DFT results

[transition-state theory on HSE06-D3(BJ) on r2SCAN+rVV10 geometries] one Xe atom on free-standing pristine graphene (remark: not checked against measurements; bonds of the sheet break open; rough, by a factor of ten or more; no tunnelling): log10 k (through-sheet barrier-crossing rate k in s⁻¹ per opening, from gas at 1 bar, 25 °C) = -347.6, log10 k (through-sheet barrier-crossing rate k in s⁻¹ per opening, from gas at 1 bar, 400 °C) = -151.0
[r2SCAN] hexagonal La2O3 (P-3m1, #164), Zr at the La position (Zr(La)): Bader charge on Zr for defect charge state q = +1 = 2.62 e, Bader charge on Zr for defect charge state q = -1 = 1.97 e
[r2SCAN] InGaZnO4 (amorphous, quench rate = 270 K/ps), O atom (bonded to 2 In, 1 Ga and 1 Zn; 2.93 Å from the defect) at an O vacancy holding one H (charge -1; as H on metal; the missing O was bonded to 2 In and 2 Zn; nearest metals Zn at 1.8 Å, In at 2.1 Å, Zn at 2.1 Å, In at 2.4 Å and Ga at 3.3 Å) (remark: such values missed their lab check; a learned potential made the glass; it may ionize in a larger cell; metals trap two of the electrons, and in HSE06 such forms are almost never as stable as charge +1): oxygen-17 quadrupolar coupling C_Q = -1.93 MHz, asymmetry η_Q of the quadrupole coupling tensor = 0.54
[BEEF-vdW on rescaled rev-vdW-DF2 geometries] Zn-substituted IrSi(011) (Si-terminated, one Si → Zn, site depth 2.7 Å), axis convention b < a < c (remark: the same calculation in rev-vdW-DF2 missed its lab check on pure metals): substitutional energy of Zn at the Si site (μ_Zn and μ_Si from the pure solids) = 1.60 eV, energy change on moving the impurity to this site from an equivalent site 4.5 Å below the surface = -0.08 eV
[PBE0-D3(BJ)//ωB97X-D3(BJ)] gas-phase dissociative electron attachment e⁻ + Zr(NMe2)2(OH) → Zr(NMe2)2 + OH⁻ (remark: not checked against measurements; a ground state's spin is unsure): thermodynamic threshold energy at 0 K = 3.92 eV
[RPBE//rev-vdW-DF2] breakdown of CH2NH already adsorbed on iridium (111) into CH2* and NH*: E_a from the adsorbed reactant = 1.43 eV, transition-state energy relative to the gas-phase reactant = 0.44 eV
[rev-vdW-DF2//r2SCAN+rVV10] clean Y2O3(111) surface of the bixbyite phase, ligand transfer O* + Hacac → O-H* + acac*, which hands acac to a top Y atom (originally bonded to 5 O), lateral cell area of 1.94 nm² (remark: not checked against measurements; a lower path may exist): ΔE‡ relative to the adsorbed state = 0.16 eV, transition-state energy relative to the separated reactants = -1.24 eV, reverse activation energy = 0.97 eV
[r2SCAN] MgO (Fm-3m), Al migration by the interstitial mechanism, path: the lowest for long-range travel, charge +3 (remark: not checked against measurements): migration barrier at a hydrostatic volumetric strain of -1.5% = 1.222 eV, migration barrier at a hydrostatic volumetric strain of +1.5% = 1.215 eV, lowest migration barrier over all orientations under -2% biaxial strain in the (001) plane = 1.133 eV, E_m under [110] uniaxial stress at -1% strain (most favourable orientation) = 1.199 eV, E_m under [110] uniaxial stress at +1% strain (most favourable orientation) = 1.206 eV
[ωB97X-D3(BJ)] gas-phase oxidative addition Pt(acac)2 + H2 → PtH2(acac)2, acac: acetylacetonate: H–H distance of the broken bond in the product = 2.04 Å, product Mayer bond order (MBO) for the broken H–H bond = 0.02, r_Pt–H (new bond, product geometry) = 1.53 Å, Mayer bond order between the newly bonded Pt and H atoms in the product = 0.92, Hirshfeld charge on Pt in the product = 0.50 e
[r2SCAN] beta-Si3N4, diffusion of the As(N)-V(N) complex, path: the lowest for long-range travel along one line, charge +1 (remark: it may have changed its form; not checked against measurements): E_m at -2% biaxial (001) in-plane strain = 4.888 eV
[transition-state theory on r2SCAN+rVV10] bare C54-phase TiSi2(001), HfCl4 adsorbed on a full inhibitor layer of butanethiol (bound by BuSH → C4H9S* + H*; 5.1 per nm²), less one molecule per cell,, A = 1.57 nm², P = 10 Pa (remark: not checked against measurements; it binds more strongly between the inhibitors; rates may be too high at low temperature; the slab has a lower form; with estimated vibrations): common logarithm of the fraction of sites occupied by the intact molecule at equilibrium at 250 °C, disregarding reactions = -8.6
[PBEsol] adsorbate-free Ru(0001), band of the C-H stretch of CH3 bonded to N (the 5th highest in wavenumber of 5 such; one mode per cell) at the reacting site after the step Hf(NMe2)4 → Hf(NMe2)3* + NMe2*, lateral cell size 1.0 nm² (remark: the product may have lower forms): mean length of the bonds involved in the stretch = 1.130 Å